Crystal, Case, Method, Remark, Quadrupole coupling C_Q of ¹⁷O [MHz]
a-InGaZnO4 at a low density of 4.75 g/cm³, "O atom (bonded to 2 In, 1 Ga and 1 Zn; 3.41 Å from the defect) at an O vacancy holding one H (charge +1; as H on metal; the missing O was bonded to 1 In and 2 Ga; nearest metals In at 2.0 Å, Ga at 2.7 Å, Ga at 2.9 Å, Zn at 3.2 Å and Zn at 3.3 Å)", LAK on r2SCAN geometries, "such values missed their lab check; a learned potential made the glass; includes a lasting rearrangement of the glass; the sign means little, as η is near 1", 3.07